First-principles data

Calculations on LaYV2O6 (No. 31) (shear strain of +4.5% between the [001] and [100] directions) with DFT (PBEsol) yield an average nearest-neighbor distance ⟨dNN⟩ of 2.048 Å, a d_min(V–first shell) of 1.971 Å and a longest center-to-vertex distance in the V coordination polyhedron of 2.019 Å.

With DFT (PBE), we obtain for PrY (No. 166) (remark: not the ground state) a formation energy from the elements of 0.0 eV atom⁻¹.

With DFT-LDA, we obtain for ordered Cs0.5K0.5Cl (No. 166) (under an applied pressure of 2 GPa) a V/N of 30 Å³/atom.

Calculations on ZrTi3O8 (P2) (+1.6% uniaxial strain along [001]) with DFT (PBEsol) yield a V/N of 11 Å³/atom.

Calculations on AlBN2 (Cmm2) with r²SCAN+rVV10 (remark: doubtful: it includes the strain energy of another functional's geometry) yield a formation energy from the elements of -1.0 eV atom⁻¹.

With r2SCAN meta-GGA, we obtain for NaVS2 (No. 12) (biaxial ε∥ = +1.5%, (001) plane) a magnetic moment per atom of 0.0 μ_B/atom.

Calculations on wurtzite aluminium phosphide (shear strain of +1.12% between the [11-20] and [0001] directions) with DFT (PBEsol) yield a strain energy of 0.287 meV atom⁻¹ and a shear component of the stress tensor of 0.402 GPa.

Calculations on Li2GeWO6 (No. 148) (biaxial ε∥ = +3.6%, (10-10) plane) with DFT-LDA yield a strain energy of 27.41 meV atom⁻¹ and an average in-plane stress (tensile positive) of 12.43 GPa.